r2SCAN predicts that WSTe (F-43m, #216) has a volume of 22.7 Å³ per atom. HSE06 predicts that ScAuGaAl4 (P4/mmm) has a volume of 17.8 Å³ per atom. LDA gives VPb2I6 (C2/m, #12) (on the lattice of VSn2I6) a largest local magnetic moment (spin contribution) of 3.141 μB. vdW-DF-C09 gives CGe2Si5 (I-42m, #121) an E_form of 0.11 eV per atom. MS1 gives BaAg2SiSe2S2 (Fmm2, #42) a volume of 25.1 Å³ per atom. LDA predicts that TiMoRu6 (P4/mmm, #123) (remark: doubtful: it includes the strain energy of another functional's geometry) has an E_form of -0.09 eV per atom. r2SCAN gives SnGeTe2 (Pm) (remark: doubtful) a calculated bandgap energy of 0.22 eV. RPA@r2SCAN gives TiMoTaSe6 (P3m1, #156) an E_form of -0.84 eV per atom.